Calculated properties

Task: estimate the optB86b-vdW result for Ru7Al (space group Fm-3m, no. 225).
Answer: calculated band gap 0.00 eV

Task: estimate the r²SCAN+rVV10 result for AsNS2F6 (space group C2/m).
Answer: calculated band gap 2.62 eV